According to r2SCAN meta-GGA, orthorhombic Cu2SnTeSe2 (space group Imm2) has a magnetic moment of 0.0 μB/atom. At the r2SCAN meta-GGA level, a (0 1 0) slab of orthorhombic RuIr3O8 (space group Immm) shows a work function of 5.7 eV. At the r2SCAN+rVV10 level, Ag2CdZn (space group P4/mmm) shows a density of 9.75 g/cm³, an energy above competing phases of 8 meV/atom, a cohesive energy of 2.40 eV/atom and a states at Fermi level of 0.24 per eV per atom. At the r2SCAN meta-GGA level, α-Ga2O3 shows a formation energy of -2.1 eV/atom. Experiment gives Ga2O3 (monoclinic, C2/m) a formation enthalpy of -1089.1 kJ/mol (298 K). According to r2SCAN meta-GGA, orthorhombic Ta3GaC (space group Cmcm) has a formation energy of -0.6 eV/atom. At the revTPSS level, rhombohedral ordered W0.875Mo0.125 (space group R-3m) shows a formation energy of 0.0 eV/atom. At the r2SCAN meta-GGA level, orthorhombic HfRhSi (space group Pnma) shows a shear modulus of 108 GPa and a Young's modulus of 275 GPa. According to r2SCAN meta-GGA, a (0 0 1) slab of tetragonal Ta11V4 (space group P42/mnm) has a surface energy of 2.8 J/m2.